Calculated properties

PET-MAD-S 1.6 (machine-learned potential) gives GaAlN2 [P3m1] (+3% biaxial strain in the (0001) plane, other dimensions held) (remark: without LO-TO splitting) a highest Γ-point phonon frequency of 681 cm-1.
MACE-MPA-0 (machine-learned potential) gives OsCs2Br6 [Fm-3m, No. 225] (remark: without LO-TO splitting) a highest Γ-point phonon frequency of 194 cm-1.
MACE-MPA-0 (machine-learned potential) predicts that Ru2LaGe2 [I4/mmm, No. 139] (-1% equibiaxial strain in (110)) (remark: without LO-TO splitting) has a highest Γ-point phonon frequency of 260 cm-1.
PET-OMat-S (machine-learned potential) gives Al5PAs4 [R3m] (remark: without LO-TO splitting) a highest Γ-point phonon frequency of 430 cm-1.